Crystal  Space group  System  Functional  Remark  Result
La₃Pt₄Ge₂(010) surface  C2/m  8.6-Å-thick slab  DFT-PBEsol  -  calculated band gap 0.00 eV
RuZn₂Si  -  thin film exposing the (101̄0) face, film thickness ~10 Å, plane indexed on the ordered lattice, Rh replacing the outermost Ru atoms  DFT-PBEsol  -  work function 4.33 eV
Ni₄Al  -  thin film exposing the (001) face, thickness ≈ 7 Å  PBEsol+DMFT  -  largest lasting moment of a d shell in the paramagnet 0.310 μB; largest instantaneous moment of a d shell 1.003 μB; mass enhancement of the quasiparticles 2.041
monoclinic titanium monoxide  -  -  OFR2  doubtful: the average over energy may be far from the value at the Fermi level itself, and can even change the other way  density of states within about 0.4 eV of the Fermi level 0.414 states/eV per atom
MoAl4  I4/m  (110) surface, 9.3 Å film  DFT (r2SCAN)  -  mean distance to the nearest neighbour 2.673 Å; distance between the film's outermost nuclei 8.111 Å; shortest distance between two atoms 2.623 Å
TaNb₁₀(001) surface  C2/m  14.1-Å-thick slab  r2SCAN+SOC  -  density of states within about 0.2 eV of the Fermi level 1.097 states/eV per atom
Ti2Sn  P63/mmc  Ta substituting for Ti (11-fold site), 1 in 24  SCAN+rVV10  doubtful: the cell isn't fully relaxed  density of states within about 0.4 eV of the Fermi level 0.841 states/eV per atom
Hf₄AlC₂Sb  P6̄m2  -  SOGGA  -  density of states within about 0.4 eV of the Fermi level 0.362 states/eV per atom
SrMgGa  Pnma  -  LAK  doubtful: it includes the strain energy of another functional's geometry  energy of formation -0.32 eV/atom
Hg₂Zn₂S₃Se  Pm  neutral vacant Zn site (Va_{Zn}) (next to 3 S and 1 Se), 32-atom cell, chemical potentials of the pure elements  WC  doubtful: it includes the strain energy of another functional's geometry  defect formation energy 3.28 eV
MgYPt₂  Fm3̄m  neutral antisite Y on the Pt sublattice (Y_{Pt}), 32-atom cell, chemical potentials of the pure elements  AM05  doubtful: it includes the strain energy of another functional's geometry  defect formation energy 2.04 eV
La₃Y₂ScTe₆  P1̄  Te-site I (I_{Te}) (next to 3 La, 1 Sc and 2 Y), sublattice concentration 1/18  DFT-PBEsol  -  density of states within about 0.4 eV of the Fermi level 0.684 states/eV per atom